Simulation summary

Compound & Space group & System & Theory & Remark & ΔH relative to the WC structure type [meV/atom] \\
\hline
hexagonal tungsten phosphide & P63/mmc & at 2.5 GPa, starting from the NiAs-type structure & RPBE & doubtful: it includes the strain energy of another functional's geometry & 69.62 \\